HfCo6Ge6 (space group P6/mmm), (10-10) surface, ending in HfCo2Ge2 over 2 Ge / r2SCAN / electron work function: 4.50 eV
FeMnSc (space group Imma), (101)-oriented surface, Sc termination above Mn / r2SCAN / electron work function: 3.66 eV
RuTiGe (space group Ima2), (110)-oriented surface, Ru termination above Ti / r2SCAN / electron work function: 4.16 eV
C15 Al2Ca (space group Fd-3m), (100)-oriented surface, half a layer of Al termination above Ca / r2SCAN / electron work function: 3.29 eV
AlFeCo2 (space group P4/mmm), (100)-oriented surface, half a layer of Co termination above FeAl / r2SCAN / electron work function: 4.04 eV
ZrMgSc2 (space group P4/mmm), (101)-oriented surface, Zr termination above Sc / r2SCAN / electron work function: 3.48 eV
Ni9Mg2Ca (space group R-3m), (10-11)-oriented surface, Ca termination above Ni / r2SCAN / electron work function: 2.88 eV
InCo2Pr (space group Pmma), (101)-oriented surface, Co termination above In / r2SCAN / electron work function: 4.11 eV
Ga2Ni2ScLa (space group P-3m1), (10-10)-oriented surface, LaSc termination above NiGa / r2SCAN / electron work function: 2.75 eV
Al2Zn2Sm (space group I4/mmm), (112)-oriented surface, Zn termination above SmAl2 / r2SCAN / electron work function: 3.95 eV
SrIrP (space group P213), (111) surface, ending in Ir over 3 P / r2SCAN / electron work function: 3.99 eV
SnNi4Sc (space group F-43m), (110)-oriented surface, half a layer of Ni termination above ScNi2Sn / r2SCAN / electron work function: 4.19 eV
AlCuSc2 (space group P4/mmm), (100)-oriented surface, CuAl termination above 2 Sc / r2SCAN / electron work function: 4.26 eV
ZnRu3Mn3P4 (space group P-6m2), (0001)-oriented surface, Ru3P3 termination above Mn3ZnP / r2SCAN / electron work function: 5.13 eV
W3Ta (space group Immm), (011)-oriented surface, W termination above W and W / r2SCAN / electron work function: 4.03 eV
Sn2RhCa (space group Cmcm), (001)-oriented surface, Sn termination above CaRh / r2SCAN / electron work function: 4.13 eV
Mn5Ge (space group Cmmm), (010) surface, ending in Ge over Mn / r2SCAN / electron work function: 4.07 eV
LaBa2GeSe5 (space group Cmc21), (010)-oriented surface, Se termination above Se / r²SCAN+rVV10 / electron work function: 4.59 eV
PtRh2Zr (space group P4/mmm), (001)-oriented surface, half a layer of Rh termination above ZrPt / r2SCAN / electron work function: 4.21 eV
Al10V (space group Fd-3m), (100)-oriented surface, 4 Al termination above Al / r2SCAN / electron work function: 4.36 eV
SrGa3B4O12 (space group R32), (01-12)-oriented surface, GaB termination above 2 O / r2SCAN / electron work function: 6.61 eV
TiVInC (space group P-3m1), (10-10) surface, ending in In (out of TiVIn) over TiV (out of TiVIn) and 2 C / r2SCAN / electron work function: 4.13 eV
CoZn13 (space group C2/m), (001) surface, ending in half a plane of Zn over Zn and Zn / r2SCAN / electron work function: 4.04 eV
Bi2Rh (space group P21/c), (010)-oriented surface, Bi termination above Rh / r2SCAN / electron work function: 4.30 eV
ZnAg7F12 (space group R-3), (10-11)-oriented surface, F termination above F and AgF / r2SCAN / electron work function: 6.84 eV
C15 Os2Np, (100)-oriented surface, Np termination above 2 Os / r2SCAN / electron work function: 3.27 eV
Ruddlesden-Popper Fe2Sr3O7, (101)-oriented surface, O termination above FeO, O and Sr / r2SCAN / electron work function: 5.21 eV
Ni3Sc2Si (space group P63/mmc), (0001)-oriented surface, half a layer of Sc termination above Si / r2SCAN / electron work function: 3.79 eV
TaZrSr2O6 (space group C2/m), (001)-oriented surface, half a layer of Ta termination above 2 O / r2SCAN / electron work function: 2.45 eV
AlY5 (space group P4/mmm), (101)-oriented surface, Y termination above Y and Y / r2SCAN / electron work function: 3.15 eV
Fe4MnB2P (space group I4/mcm), (110)-oriented surface, B termination above Fe4B2 / r2SCAN / electron work function: 5.05 eV
Pd5S2 (space group C2/c), (100)-oriented surface, half a layer of Pd termination above Pd and S / r2SCAN / electron work function: 5.24 eV